First-principles data

We ran mBEEF on SrAsP (Pna21, #33) (remark: doubtful: it includes the strain energy of another functional's geometry) and found that its E_f is -0.8 eV/atom.